DFT results

CHCC adsorbed on the Si/Ti-terminated Ti₅Si₃(0001) surface by rev-vdW-DF2 (remark: the program warned about an electronic state) → smallest bond length between C of the adsorbate and Si of the surface 1.83 Å, smallest bond length between C of the adsorbate and Ti of the surface 2.09 Å, largest C-C bond length inside the adsorbate 1.45 Å, C–H bond distance in the adsorbate 1.10 Å
reaction Ni(CH2CHCH2)(Cp)* → Ni(CH2CHCH)(Cp)* + H* on Ni(111) by r2SCAN+rVV10//rev-vdW-DF2 (remark: this method puts whole depositions too far uphill) → ΔE of reaction with adsorbates at infinite separation -1.85 eV
amorphous In-Ga oxide (In:Ga = 3:1), O atom (bonded to 2 In and 1 Ga at 1.84 to 2.15 Å) (the lower in coupling of 2 such), defect-free, quenched sample 3 by HSE06 on r2SCAN geometries (remark: such values missed their lab check; a learned potential made the glass) → electric quadrupole coupling constant C_Q of the O-17 nucleus 3.42 MHz
amorphous In-Ga-Zn-O (In:Ga:Zn = 1:3:2), Ga atom (bonded to 4 O; 3.55 Å from the defect) at interstitial H (charge -1; as H on metal; nearest metals Zn at 1.9 Å, In at 1.9 Å, Ga at 2.6 Å, In at 2.8 Å and Zn at 2.8 Å) by r²SCAN (remark: such values missed their lab check; a learned potential made the glass; usually not the lowest form at this charge; includes a lasting rearrangement of the glass) → ⁷¹Ga quadrupole coupling constant (C_Q) 33.2 MHz, EFG asymmetry parameter η 0.42
magnesium and titanium co-doped GaN, hexagonal BN-like polymorph with planarity enforced, 16.7% and 16.7% of cation sites respectively, σ = 0, single SQS configuration, Ga₃₂Mg₈Ti₈N₄₈ by r²SCAN (remark: not checked against measurements) → relative energy with respect to the wurtzite phase 259.6 meV per formula unit
Li-B co-doped wurtzite ZnO with 25% Li and 25% B on the cation sites, σ = 0, single SQS configuration, Zn₂₄Li₁₂B₁₂O₄₈ by r2SCAN+rVV10 → crystal density 4.409 g cm⁻³, effective polar phonon frequency normal to the c axis 473 cm-1, effective polar optical phonon frequency parallel to the c axis 371 cm-1
O-deficient site (V_O) with added S close to the a-HfO₂/a-In₂O₃ interface, 0.6 Å from interface 1 on the amorphous In₂O₃ side by HSE (remark: one site in one model; the glass itself may hold the carrier; the passivant doesn't stay bonded at the defect; includes a wider rearrangement of the stack; this method missed its lab check) → ε(+4/+2) − E_VBM, a-In₂O₃ 1.75 eV
In in place of one Pt atom 4.6 Å below the Pt(111) surface by BEEF-vdW on rescaled rev-vdW-DF2 geometries (remark: the same calculation in rev-vdW-DF2 missed its lab check on pure metals) → substitution energy of In for Pt (In referenced to gas-phase InH₃ minus 3/2 H₂, Pt to solid Pt) -3.42 eV